First-principles data

intermetallic TiVMoPt in F-43m, #216 by r2SCAN meta-GGA => interband ε2 (0.5 eV) 56, interband ε2 (0.75 eV) 50, interband ε2 (1 eV) 31, interband ε2 (1.25 eV) 30, interband ε2 (1.5 eV) 44, interband ε2 (2 eV) 39
Sr4Cu3Al in Pmm2 by r2SCAN meta-GGA => permittivity at 633 nm (ε1) -6.2, permittivity at 633 nm (ε2) 9.5
yttrium rhodium silicide Y3RhSi3 in C2/m, #12 by r2SCAN meta-GGA => elastic constant (C46) 0.6 GPa
ordered W0.5Mo0.5Te0.5Se1.5 in P3m1, #156 by r2SCAN shifted to the HSE06 gap + spin-orbit coupling => theoretical onset above band gap 0.61 eV, onset of direct absorption at 10 per μm 1.79 eV, direct absorption at 589 nm 17 per μm, efficiency of an ideal solar cell 0.5 μm thick by direct absorption 13.6 %
strontium zinc oxide (SrZnO2) in P3_121, #152 by r2SCAN meta-GGA => mean Bader basin volume (Sr) 17.6 Å³, mean Bader basin volume (Zn) 11.2 Å³, mean Bader basin volume (O) 15.9 Å³
calcium scandium tantalum nitride Ca2ScTaN4 in P2/m, #10 by r2SCAN meta-GGA => formation energy -1.63 eV per atom
Sr2MgRh4Ge3 in P-4m2 by r2SCAN meta-GGA => bulk modulus 109 GPa
manganese silicide Mn2Si in Pnma, #62 by r2SCAN meta-GGA => elastic constant (C11) 182 GPa, elastic constant (C12) 144 GPa, elastic constant (C13) 75.1 GPa, elastic constant (C22) 289 GPa, elastic constant (C23) 74.6 GPa, elastic constant (C33) 266 GPa
intermetallic MgCo2In5 in P4_2/m, #84 by r2SCAN meta-GGA => mean Bader charge (Mg) 1.51 e, mean Bader charge (Co) -0.72 e, mean Bader charge (In) -0.01 e
type-I clathrate K4Si23 by r2SCAN meta-GGA => mean Bader charge (K) 0.76 e, mean Bader charge (Si) -0.13 e
vanadium cobalt silicide V2Co3Si in P6_3/mmc, #194 by r2SCAN meta-GGA => wavelength (dip in reflectance) 700 nm, reflectance (dip in reflectance) 55 %
RbLaSiS4 in Pnma, #62 by r2SCAN+rVV10 => nearest neighbours (Si–S) 2.10 Å, nearest neighbours (La–S) 2.90 Å, nearest neighbours (Rb–S) 3.36 Å